First-principles data

SrMn2F6 (C2/m) | r2SCAN+U | specific heat c_v at 298 K: 0.639 J/g·K
Sc₂OSe₂ (C2/m) | r2SCAN | specific heat c_v at 298 K: 0.418 J/g·K